Calculated properties

Within DFT (r2SCAN), TaNi6Te2 [Cmmm] is found to have a calculated band gap E_g of 0.00 eV. Ba₂Nd₂Fe₄O₁₁ [Cmmm, No. 65] was studied in r2SCAN+U, where its bulk modulus B_0 equals 159 GPa.